Calculated properties

clean m-HfO2(-111), surface Hf atom (bonded to 6 O, and to C of the adsorbate; 0.9 Å below the adsorbate-free surface's top heavy atom; one of 2 alike) beside the adsorbed product of the step CCTBA → CO* + C11H10Co2O5* (CCTBA dissociates at its Co-C bond), at a coverage of 0.76/nm² by r2SCAN+rVV10 (remark: the product may have lower forms) -> distance from Hf to its nearest bonded O neighbour 2.01 angstrom, longest Hf–O bond 2.27 angstrom, length of the Hf-C bond to the adsorbed species 2.82 angstrom